RbGaH4 (F-43m) was studied in r2SCAN, where its lowest optical-branch frequency at the BZ center (negative for an imaginary mode) equals 38.40 cm-1, its orientationally averaged electronic relative permittivity εr,∞ equals 2.516, its directionally averaged long-wavelength refractive index equals 1.586 and its linear birefringence (e-ray index minus o-ray index) equals 0.000.
Within r2SCAN, trigonal Tl7InS4 (P3m1) is found to have an atomic volume of 31 Å³ per atom.